First-principles data

The etch step (*O)2Si(OH)2 + HCOOH(g) → (*O)Si(OCHO)(OH)2 + *OH (HCOOH breaking the Si-O back bond; once the site has reacted with 1 H2O) on OH-functionalized amorphous SiO2 at 4.1 OH/nm² (initial coordination shell of the reacting Si: 4 O at 1.61, 1.63, 1.63 and 1.63 Å, scissile bond 1.63 Å, supercell area 1.45 nm²) was studied in transition-state theory on RPBE//r²SCAN+rVV10 (remark: r2SCAN+rVV10 missed its lab check on barriers; one patch of a glass that a learned potential made; one site of one small amorphous model; the surface is metastable, as it has a lower form), where its log₁₀ of the barrier-crossing rate (s⁻¹ per free site) from the gas phase at 250 °C and 1 Torr equals -13.0, its log₁₀ of the barrier-crossing rate (s⁻¹ per free site) from the gas phase at 600 °C and 1 Torr equals -7.4, its base-10 logarithm of the first-order rate constant in s⁻¹ for reaction of the adsorbed reactant at 25 °C equals -14.1 and its base-10 logarithm of the first-order rate constant in s⁻¹ for reaction of the adsorbed reactant at 250 °C equals -2.8.
The etch step (*Si)2(*SiF)SiF + H2O(g) → (*Si)2(*SiF)Si(OH) + HF(g) (H2O replacing F) on Si(100)-(2×1), with one F on each dimer atom (1.18 nm² cell) was studied in transition-state theory on rev-vdW-DF2//r²SCAN+rVV10 (remark: r2SCAN+rVV10 missed its lab check on barriers), where its log₁₀ of the barrier-crossing rate (s⁻¹ per free site) from the gas phase at 25 °C and 1 Torr equals -5.9, its log₁₀ of the barrier-crossing rate (s⁻¹ per free site) from the gas phase at 250 °C and 1 Torr equals -2.4, its log₁₀ of the barrier-crossing rate (s⁻¹ per free site) from the gas phase at 600 °C and 1 Torr equals -0.4, its base-10 logarithm of the first-order rate constant in s⁻¹ for reaction of the adsorbed reactant at 25 °C equals -4.2, its base-10 logarithm of the first-order rate constant in s⁻¹ for reaction of the adsorbed reactant at 250 °C equals 2.8 and its base-10 logarithm of the first-order rate constant in s⁻¹ for reaction of the adsorbed reactant at 600 °C equals 6.5.